Computed values

crystal; system; functional; calculated energy gap [eV]
CuAu-ordered Ga0.5Al0.5As; +2% (001) biaxial strain, out-of-plane dimension fixed; WC; 0.45